## RbCuZnSe2 in Cmme
HISS results
calculated band gap: 3.28 eV